* Mg2Pd2Al in Immm, +0.5% uniaxial strain along [001]: LAK electronic density of states near the Fermi level (within about 0.2 eV) 0.358 states/eV per atom
* YLuTa2O8 in C2, monoclinic: HSE theoretical direct band gap 5.907 eV
* ordered Hf0.5Ti0.5Si2 in C2/m, monoclinic: LDA electronic density of states near the Fermi level (within about 0.2 eV) 0.566 states/eV per atom
* Co3Si in Fm-3m, cubic: LDA electronic density of states near the Fermi level (within about 0.2 eV) 1.835 states/eV per atom, average electron speed at the Fermi level 1.666 10⁵ m/s, spin polarization near the Fermi level -73.76 %, highest spin moment of any atom 1.365 Bohr magnetons
* TeCl3 in Cm: HSE06+D3 theoretical Eg 3.64 eV
* CdPbS2 in P4/mmm, tetragonal: MACE-MPA-0 (machine-learned potential) average volume per atom 24.1 Å³ per atom
* Cd3SSeTe in Imm2, orthorhombic: GGA-PBEsol ΔEf -0.51 eV per atom
* Nb5Cr in P4/mmm: LDA electronic density of states near the Fermi level (within about 0.2 eV) 1.328 states/eV per atom
* TaSe2H in R3m, rhombohedral: r2SCAN+rVV10 average volume per atom 17.1 Å³ per atom
* La2EuCaMg2 in I4/mmm: r²SCAN electronic density of states near the Fermi level (within about 0.4 eV) 1.591 states/eV per atom, spin polarization near the Fermi level 39.03 %, highest spin moment of any atom 7.084 Bohr magnetons
* CuAu7Ag2 in C2: r²SCAN average volume per atom 16.9 Å³ per atom
* Li3MoO3F3 in R3, at 3 GPa: PET-OMAD-S (machine-learned potential) average volume per atom 9.8 Å³ per atom
* LaPdAs in F-43m: HSE ΔEf -1.33 eV per atom
* ordered LiTa0.5Nb0.5O3 in P1, triclinic: r²SCAN (remark: doubtful) reciprocal of the direction-averaged inverse hole effective mass 1.673 mₑ
* LaRu2SiAs in I4mm, tetragonal, (001)-plane biaxial strain: +1%: HSE lowest zone-centre optic mode frequency (negative when imaginary) 117.8 cm-1
* In3Ga2Al2P7 in I-4m2, tetragonal, at the lattice parameters of In3Ga2Al2As7: r²SCAN lowest zone-centre optic mode frequency (negative when imaginary) 50.04 cm-1
* Mn3Co4Si in I4/mmm: r²SCAN lowest zone-centre optic mode frequency (negative when imaginary) 208.9 cm-1
* CrS in P6_3/mmc, hexagonal: r2SCAN+SOC (remark: not the ground state) net spin moment 1.53 μ_B/atom
* In2Al3GaAs4P2 in Cm, at 2 GPa: HSE lowest zone-centre optic mode frequency (negative when imaginary) 40.82 cm-1
* ordered InP0.25Sb0.75 in Amm2, orthorhombic: AM05 (remark: doubtful: it includes the strain energy of another functional's geometry) ΔEf -0.09 eV per atom
* ordered InSe0.25S0.75 in Cm, monoclinic, (100)-plane biaxial strain: +1%: r2SCAN50 theoretical direct band gap 3.465 eV
* VPt5 in P4/mmm, tetragonal: GGA-PBEsol electronic density of states near the Fermi level (within about 0.2 eV) 1.166 states/eV per atom
* Na3Sr3P2Sb in P-62m: r²SCAN electron band mass 0.26 mₑ
* NaHgSbS4 in I-4: LDA average volume per atom 26.5 Å³ per atom
* NbAs in I4_1md, tetragonal, (100)-plane biaxial strain: +2.4%: HSE strain energy Es 16.75 meV/atom, mean in-plane stress σ∥ (positive = tensile) 5.740 GPa
* LuNi2Si2 in I4/mmm, tetragonal, -2% axial strain in the [100] direction: r²SCAN unit-cell parameter c 9.528 Å, density ρ 8.197 g/cc, mean NN distance 2.400 Å, shortest Lu–X distance (X in the first shell) 2.969 Å, distance from lutetium to the furthest atom in its first coordination sphere 3.089 Å, average transverse strain 0.537 %
* ZrNb2Si2C5 in R3m, rhombohedral: PET-OMat-S (machine-learned potential) (remark: without LO-TO splitting) ω_max(Γ) 797 cm-1
* Sr5MgO6 in C2/m, monoclinic, +3% (100) biaxial strain, out-of-plane dimension fixed: HSE06+BSE real part of the complex refractive index at 589 nm with excitonic effects 2.026
* PbFCl-type SrFI: LDA theoretical Eg 4.14 eV
* WNi3 in I4/mmm: r²SCAN electron-phonon resistivity at 300 K 21.5 uOhm cm
* KNa2Sb in Fm-3m, cubic, +1.6% (001) biaxial strain, out-of-plane dimension fixed: GGA-PBEsol strain energy Es 1.615 meV/atom, mean in-plane stress σ∥ (positive = tensile) 0.697 GPa
* TaMoS3Te in P3m1, trigonal: HSE06+D3(BJ) elastic stiffness constant C33 94.11 GPa, elastic stiffness constant C44 18.33 GPa, isotropic Poisson ratio (VRH) 0.242